{"compound": "SiMe3(NHSiMe3) adsorbed on bare monoclinic HfO2(-111)", "system": "molecular adsorption, coverage 0.76 nm⁻²", "method": "r²SCAN+rVV10", "remark": "at best metastable, as a reacted form is lower in r2SCAN+rVV10", "net atoms-in-molecules (Bader) charge on the adsorbate [e]": 0.07, "vacuum-level change caused by the adsorbate [eV]": -0.99}
{"compound": "added Mo atom in a-Si:H (H content 10 at.%)", "system": "charge state +2, EF at midgap, averaged over the lowest-energy site of each cell", "method": "HSE06 on r²SCAN geometries", "remark": "not checked against measurements; a learned potential made the glass; charge or spin leaves the guest in some cells; the glass settled further in some cells", "solution energy relative to a free Mo atom [eV]": -4.18}